Computed values

r²SCAN predicts that diffusion of the Ti self-interstitial in bulk C54 TiSi2 (remark: this method missed its lab check; a path might leave an antisite behind) has an Em of 1.08 eV. RPA@PBEsol//r2SCAN+rVV10 gives the H2S + clean bixbyite Y2O3(111) system (non-dissociative adsorption, θ = 0.52 nm⁻²) (remark: not checked against measurements; at best metastable, as a reacted form is lower in r2SCAN+rVV10) an adsorption energy (negative if bound) of -0.28 eV. r²SCAN gives an interstitial oxygen atom in Al (aluminum) (Fm-3m) (O at its preferred site, with 4 Al in its coordination shell) (remark: rough, from a coarse k-mesh) a V_rel of 7.7 Å³. GGA-PBEsol predicts that Zr-alloyed CaTiO3 perovskite with 3 Zr on the Ti sublattice per 8 formula units (one special quasirandom structure, stress-free geometry, space group P1, pseudocubic a ≤ b ≤ c, mechanically clamped single domain at 0 K) (remark: the same calculation in r2SCAN+rVV10 missed its lab check; the cell is polar, so this may be a frozen ferroelectric's response; r2SCAN+rVV10 overestimates undoped CaTiO3's permittivity) has a lowest principal static dielectric constant of 48.2, a second-largest principal static dielectric constant of 71.2 and a static dielectric constant κ along the highest-permittivity principal axis of 84.3. RPBE//rev-vdW-DF2 predicts that the reaction Al(CH3CH(CH2)CH3)(CH3)* → Al(CH3CH(CH2)CH3)* + CH3* on Al-terminated γ-TiAl(110) (remark: this method puts whole depositions too far uphill) has a ΔE_rxn (species adsorbed separately) of -0.20 eV. r2SCAN-D4//ωB97X-D3(BJ) gives the gas-phase dissociation 4-ClC6H4NH2 → C6H4Cl (SMILES Clc1cc[c]cc1) + NH2 (parent molecule: 4-chloroaniline) (remark: not checked against measurements) a bond cleavage energy at 0 K of 4.20 eV. GGA-PBEsol gives L10 PtZn (remark: not checked against measurements) a ballistic conductance per unit area across the (001) plane of 0.875 ×10¹⁵ S/m², a ballistic conductance per unit area across the (100) plane of 0.672 ×10¹⁵ S/m², a ballistic conductance per unit area across the (110) plane of 0.619 ×10¹⁵ S/m², a ballistic conductance per unit area across the (101) plane of 0.731 ×10¹⁵ S/m², a ballistic conductance per unit area across the (111) plane of 0.688 ×10¹⁵ S/m² and an orientation-averaged ballistic conductance per unit area of 0.716 ×10¹⁵ S/m². PBEsol (partly with r2SCAN force constants) + T-matrix and Boltzmann transport gives an indium atom occupying a carbon lattice site in 4H-silicon carbide (4H, hexagonal carbon site, -1 charge state, defect density 1e20 cm⁻³, electron-phonon scattering neglected, isotropic average) (remark: the same calculation in r2SCAN missed its lab check on dopants that give free carriers; the defect's scattering is probably a little low; from a small supercell, whose images affect the defect strongly) a κph at room temperature for a 20 nm phonon-boundary scattering length of 22.7 W/m-K, a κph at room temperature for a 100 nm phonon-boundary scattering length of 45.6 W/m-K and a κph at room temperature for a 1000 nm phonon-boundary scattering length of 72.0 W/m-K. scalar-relativistic r2SCAN gives an isolated neutral H–Na atom pair (positive sign corresponds to δ+ on Na, lowest electronic state obtained) an electric dipole moment at an internuclear distance of 0.05 Å of 0.18 D, an electric dipole moment at an internuclear distance of 0.07 Å of 0.37 D, an electric dipole moment at an internuclear distance of 0.1 Å of 0.70 D, an electric dipole moment at an internuclear distance of 0.125 Å of 0.96 D, an electric dipole moment at an internuclear distance of 0.15 Å of 1.18 D and an electric dipole moment at an internuclear distance of 0.2 Å of 1.44 D. GGA-PBEsol gives Si randomly substituted for Ni in NiSi2 (nickel disilicide) (Fm-3m) (12.1 defects per 100 lattice sites, i.e. 36% of the Ni sublattice) (remark: the lattice partly rebuilt itself on relaxing; a cell changed shape, which a film might not allow) a typical Ni–Ni nearest-neighbor distance of 3.73 Å, a typical nearest-neighbor distance from Ni to Si of 2.30 Å and a typical Si–Si nearest-neighbor distance of 2.40 Å. r²SCAN predicts that an unsupported (110) film with a thickness of 1.9 nm, made of RuAl (ruthenium aluminide) (Pm-3m) (9-layer slab) (remark: magnetic here, unlike the bulk, perhaps spuriously; functionals differ widely on its moments) has a density of states at the Fermi level of 0.796 states/(eV atom). harmonic transition-state theory on rev-vdW-DF2 gives AlFI(ads) → AlF(ads) + I(ads) on Al-terminated Al3Ta(110) (remark: this method missed its lab check on barriers; the saddle has no imaginary mode on a rigid slab) a log10 of the forward rate coefficient in s⁻¹ at 200 °C of 7.0, a log10 of the forward rate coefficient in s⁻¹ at 300 °C of 8.1, a log10 of the forward rate coefficient in s⁻¹ at 400 °C of 8.9 and a 300 °C reverse rate constant per site at unit coverages, log10(k/s⁻¹) of 10.9. ωB97M-V//ωB97X-D3(BJ) gives the gas-phase dissociation Mo(OAc)2⁺ → Mo(OAc) + OAc⁺ (rearranged) (remark: not checked against measurements) a dissociation energy (T = 0 K) of 5.86 eV. r2SCAN-D4//ωB97X-D3(BJ) gives gas-phase CH4 activation by Ni(CO)3 through oxidative addition to yield NiH(CH3)(CO)3 (remark: the same calculation in ωB97M-V missed its lab check on transition metals' reaction enthalpies; a species has a lower, rearranged form; the path may end in a higher isomer of the product) an enthalpy change of the reaction at 298 K of 115.5 kJ/mol. harmonic transition-state theory on rev-vdW-DF2 gives the reaction Ni(acac)* → Ni(CH3C(O)CHC(CH2)O)* + H* on Ni/Si-terminated NiSi(010) (axes b < a < c) (acac: acetylacetonate) (remark: this method missed its lab check on barriers) a log10 of the forward rate coefficient in s⁻¹ at 200 °C of 6.3, a log10 of the forward rate coefficient in s⁻¹ at 300 °C of 7.7, a log10 of the forward rate coefficient in s⁻¹ at 400 °C of 8.6 and a 300 °C reverse rate constant per site at unit coverages, log10(k/s⁻¹) of 2.6. DD-RSH-CAM predicts that Ta on B's site in Al7BN8 (Cm) (an ordered alloy) has a nearest-neighbour Ta–N distance, charge state +2 of 1.94 Å, a Ta off-site displacement, q = +2 of 0.15 Å, a nearest-neighbour Ta–N distance, charge state +1 of 1.98 Å, a Ta off-site displacement, q = +1 of 0.29 Å, a nearest-neighbour Ta–N distance, charge state 0 of 2.08 Å and a Ta off-site displacement, q = 0 of 0.36 Å. RPBE//rev-vdW-DF2 gives the formation of Hhfac* and NH2NH* from hfac* and N2H4* on Rh(211) (Hhfac: hexafluoroacetylacetone (enol), hfac: hexafluoroacetylacetonate) (remark: not checked against measurements) a ΔE_rxn (species adsorbed separately) of -0.44 eV. HSE06 gives an aluminum atom occupying a titanium lattice site in tetragonal STO (I4/mcm) (charge 0, spin 1/2, about C1 symmetry, nucleus: Ti with 6 O at 1.82 to 2.16 Å, 2.16 Å from the atom with the most spin) (remark: this charge is never the stable one; some of the distortion may be the host's own; the sign means little, as η is near 1) an e²qQ/h of ⁴⁷Ti of 16.1 MHz and a quadrupole asymmetry parameter of 0.99. r²SCAN predicts that Rh-Si divacancy in RhSi (Pnma) (remark: not checked against measurements; a lower path may exist) has a migration volume ΔVm along [001] of 0.7 Å³, an effective attempt frequency from the Vineyard formula, c direction of 93 THz and an unstable-mode frequency (magnitude) at the saddle point for diffusion along [001] of 2.1 THz. PBEsol + Boltzmann transport with a constant mean free path gives Zr5AgSb3 (P63/mcm) (r²SCAN geometry) (remark: not checked against measurements) a transverse orbital magnetoresistance Δρ/ρ at Bλ = 100 T nm (averaged over three axes) of 3.3 %, a transverse orbital magnetoresistance Δρ/ρ at Bλ = 1000 T nm (averaged over three axes) of 70 %, an orbital Δρ∥/ρ0 averaged over three axes at Bℓ = 100 T·nm of 1.4 % and an orbital Δρ∥/ρ0 averaged over three axes at Bℓ = 1000 T·nm of 23 %. r2SCAN+rVV10 gives the reaction MoO2Cl2 → MoOCl2* + O* at a full inhibitor layer of butanethiol (bound by BuSH → C4H9S* + ½ H2; 5.7 per nm²), less one molecule per cell, on clean Ru(0001) (A = 1.57 nm² per cell) (remark: the inhibitors move aside, over an unknown barrier) an interatomic distance between the reacting molybdenum and oxygen atoms at the transition state of 2.05 Å and an interatomic distance between the reacting oxygen and ruthenium atoms at the transition state of 2.13 Å. ωB97M-V//ωB97X-D3(BJ) predicts that the dissociation of RuF(CO)⁺ into RuF and CO⁺ in the gas phase (remark: not checked against measurements; a ground state's spin is unsure) has a dissociation energy (T = 0 K) of 7.31 eV. r2SCAN+rVV10 predicts that 5.5 HF per nm² adsorbed on hydroxylated wurtzite ZnO(0001) with 5.6 bridging OH per nm² (surface area of 1.08 nm² per cell) (remark: a rebuilt layer, which a real surface needn't reach; from a provisional projection; the polar slab has an unscreened field) has a F-Zn ICOHP (avg.), added F attached to 1 Zn of -1.82 eV and an average F–Zn ICOBI of added F atoms coordinated to 1 Zn of 0.21. CCSD(T)//ωB97X-D3(BJ) gives dissociative ionization of gaseous NbCl2 into NbCl + Cl⁺ + 2 e⁻ by electron impact (remark: not checked against measurements) a reaction threshold energy from thermochemistry at 0 K of 18.02 eV.